First-principles data

Ba4 Ga5 Zn3 in P-6m2, no. 187 | r²SCAN | elastic shear modulus 19.5 GPa | Young's modulus E 50.0 GPa | Poisson's ratio 0.28 | density ρ 5.28 g/cm^3 | hydrostatic bulk modulus 38.3 GPa | universal elastic anisotropy (AU) 0.09
Ag5 Ca1 Sc4 in P4/mmm, no. 123 | r²SCAN | elastic shear modulus 30.5 GPa | Young's modulus E 80.7 GPa | Poisson's ratio 0.32 | density ρ 6.06 g/cm^3 | hydrostatic bulk modulus 75.1 GPa | universal elastic anisotropy (AU) 0.28
Ba2GeS3F2 in Pnma | r²SCAN | elastic shear modulus 24.3 GPa | Young's modulus E 61.9 GPa | Poisson's ratio 0.27 | density ρ 4.34 g/cm^3 | hydrostatic bulk modulus 44.3 GPa | universal elastic anisotropy (AU) 0.25
Sm(IO3)3 (samarium(III) iodate) in P2_1/c, no. 14 | r²SCAN | elastic shear modulus 20.0 GPa | Young's modulus E 49.9 GPa | Poisson's ratio 0.25 | density ρ 5.44 g/cm^3 | hydrostatic bulk modulus 31.5 GPa | universal elastic anisotropy (AU) 0.79; vs measured: Sm(IO3)3 (phase not stated): density 5.58 g/cm³ (calculated X-ray density)
Ga1 Pd3 Sr3 in C2/m, no. 12 | r²SCAN | elastic shear modulus 20.3 GPa | Young's modulus E 52.9 GPa | Poisson's ratio 0.30 | density ρ 6.04 g/cm^3 | hydrostatic bulk modulus 44.3 GPa | universal elastic anisotropy (AU) 0.27
ordered Hf1.5Ti1.5In in Pmmm, no. 47 | r²SCAN | elastic shear modulus 54.3 GPa | Young's modulus E 138 GPa | Poisson's ratio 0.27 | density ρ 9.44 g/cm^3 | hydrostatic bulk modulus 101 GPa | universal elastic anisotropy (AU) 1.4
farringtonite-type MgCo2(PO4)2 | r²SCAN+U | elastic shear modulus 39.1 GPa | Young's modulus E 102 GPa | Poisson's ratio 0.30 | density ρ 3.45 g/cm^3 | hydrostatic bulk modulus 80.1 GPa | universal elastic anisotropy (AU) 0.54
Ca2MnSbO6 in P-1 | r²SCAN+U | elastic shear modulus 82.4 GPa | Young's modulus E 210 GPa | Poisson's ratio 0.27 | density ρ 5.00 g/cm^3 | hydrostatic bulk modulus 152 GPa | universal elastic anisotropy (AU) 0.31
Ge2 Pt1 Sr1 in Cmcm, no. 63 | r²SCAN | elastic shear modulus 34.0 GPa | Young's modulus E 89.8 GPa | Poisson's ratio 0.32 | density ρ 8.18 g/cm^3 | hydrostatic bulk modulus 81.5 GPa | universal elastic anisotropy (AU) 0.27
Ag6 Ba1 Sr12 in Im-3, no. 204 | r²SCAN | elastic shear modulus 7.5 GPa | Young's modulus E 19.6 GPa | Poisson's ratio 0.30 | density ρ 3.82 g/cm^3 | hydrostatic bulk modulus 16.0 GPa | universal elastic anisotropy (AU) 0.44
Ga3 Pt3 Sc1 in R-3, no. 148 | r²SCAN | elastic shear modulus 61.7 GPa | Young's modulus E 163 GPa | Poisson's ratio 0.32 | density ρ 12 g/cm^3 | hydrostatic bulk modulus 151 GPa | universal elastic anisotropy (AU) 0.09
Se3 Ti8 in C2/m, no. 12 | r²SCAN | elastic shear modulus 70.4 GPa | Young's modulus E 178 GPa | Poisson's ratio 0.26 | density ρ 5.64 g/cm^3 | hydrostatic bulk modulus 124 GPa | universal elastic anisotropy (AU) 0.18